First-principles data

| Crystal | Case | Functional | Remark | Highest overall climb for the wall to pass the defect (easier direction) [eV] | Highest overall climb for the wall to pass the defect (harder direction) [eV] |
|---|---|---|---|---|---|
| Ga_Ti at the 90° head-to-tail (101) DW in tetragonal PbTiO3 | one defect per 89 Å² of domain wall, in charge state -1, at reduced coordinates (0.5, 0.5, 0.5) of the nonpolar parent cell | r²SCAN on r²SCAN+rVV10 geometries | not checked against measurements; the periodic cell distorts the wall's potential step; uncorrected for its images' field, which can attract the wall; a lower bound | 0.132 | 0.132 |
| Y in place of Hf at the 180° domain wall on (010) in polar orthorhombic (Pca21) HfO2 | with the tetragonal pattern kept and the polar layers in register, at -2% biaxial strain across the polar axis, charge -1, defect at (0, 0, 0) of the non-polar parent's cell, one defect per 52 Å² of wall, wall moving with oxygen staying in its cation tetrahedron | LDA on r²SCAN+rVV10 geometries | not checked against measurements; uncorrected for its images' field, which can attract the wall | 0.507 | 0.776 |
| Sr_Hf point defect in Pca21-HfO2, located at the 90° domain wall (head-to-tail configuration, wall plane (011)) | domains related by the b/c axis swap (a,c,b), defect charge -2, position (0, 0, 0) in the non-polar parent unit cell, 74 Å² of wall per defect, wall motion without O leaving its cation tetrahedron | r²SCAN+rVV10 | not checked against measurements; the periodic cell distorts the wall's potential step; the wall slides freely from some places; uncorrected for its images' field, which can attract the wall | 0.453 | 0.649 |
| substitutional Al_Hf defect at the (010) 180° domain wall of Pca2_1 HfO2 | polar layers in register with the tetragonal pattern kept, -1% biaxial strain normal to the polar axis, -1 charge state, defect at non-polar parent-cell coordinates (0, 0, 0), one defect per 53 Å² wall area, wall motion without O leaving its cation tetrahedron | LDA on r²SCAN+rVV10 geometries | not checked against measurements; the wall slides freely from some places; uncorrected for its images' field, which can attract the wall | 0.439 | 0.439 |